Calculated properties

Formula	Symmetry	Method	net magnetization [μB/atom]
Zr2O	P312	r2SCAN+rVV10	0.00
Hf3NiSi3	C2/m	r2SCAN	0.00
Ti2Pt3	Cmcm	r2SCAN	0.00
inverse Heusler Fe2CoAl	-	r2SCAN	1.54